Calculated properties

Formula; Space group; Case; Method; Remark; top zone-centre optical mode [cm^-1]
ordered In0.5Ga1.5PBi; Amm2; -; PBEsol; without LO-TO splitting; 308
HfZr2; P6/mmm; (0001) in-plane biaxial strain of -1.5%; HSE06; without LO-TO splitting; 159